Simulation summary

Within r2SCAN+U+rVV10, MoBr3 (space group R-3c) is found to have a net magnetic moment of 0.75 μB per atom.